DFT results

According to HSE, Li4MgF6 (C2, monoclinic) has a calculated minimum direct energy gap of 10.66 eV.

According to r²SCAN+D4, H3PO2 (P2_1, monoclinic) has a calculated minimum direct energy gap of 6.24 eV.

According to r²SCAN+rVV10, HgTi2N2Cl4 (Pc, monoclinic) has a B0 of 34 GPa.

At the r²SCAN+U level, K3VBr5 (P63/mcm) shows a volume of 30.4 Å3/atom.